Compound  Case  Theory  Remark  Shortest Hf–O bond [Å]  Largest bond length d(Hf–O) [Å]  Hf(surface)-F(adsorbate) bond distance [Å]
clean (-111) face of HfO₂ in the monoclinic phase  surface Hf atom (bonded to 6 O, and to F of the adsorbate; 1.0 Å below the adsorbate-free surface's top heavy atom; one of 2 alike) beside the adsorbed product of the step MoF6 → MoF5* + F*, surface coverage 0.76 nm⁻²  r2SCAN+rVV10  the product may have lower forms  2.04  2.37  2.11